Simulation summary

We ran r2SCAN on Hf5ZrO6 (P-6) (+4.5% shear strain between [1-100] and [0001]) (remark: without LO-TO splitting) and found that its ω_max(Γ) is 560 cm^-1.
When Al4AsSb3 (Pmm2) is calculated with optB88-vdW (remark: without LO-TO splitting), the ω_max(Γ) is 342 cm^-1.
We ran PET-OMat-S (machine-learned potential) on HfSr2S4 (I4/mmm) (remark: without LO-TO splitting) and found that its ω_max(Γ) is 375 cm^-1.
We ran PBEsol on BeCdSeTe (Pmm2) (remark: without LO-TO splitting) and found that its ω_max(Γ) is 463 cm^-1.